Computed values

Crystal  Space group  Case  Functional  Remark  ²⁷Al Fermi contact coupling A_iso [MHz]  ²⁷Al anisotropic hyperfine constant b (A∥ = a + 2b) [MHz]
α-Al2O3  R-3c  Si on Al's site next to a vacancy of O, charge -2, spin 1/2, about C1 symmetry, nucleus: Al with 5 O at 1.88 to 2.06 Å, 2.29 Å from the atom with the most spin  r2SCAN on HSE06 geometries  the isotropic part lacks core polarization  14.9  3.70
wurtzite AlN  P63mc  interstitial N, charge 0, spin 1/2, about Cs symmetry, nucleus: Al with 4 N at 1.84 to 1.87 Å, 1.84 Å from the atom with the most spin  r2SCAN on HSE06 geometries  the isotropic part lacks core polarization  -23.2  -0.63